First-principles data

| crystal | symmetry | functional | density of states at the Fermi energy [per eV per atom] |
|---|---|---|---|
| La3FeAg | C2/m | r2SCAN | 0.86 |
| Sr<sub>2</sub>YPt<sub>4</sub>Ga<sub>3</sub> | No. 115 | r2SCAN | 0.55 |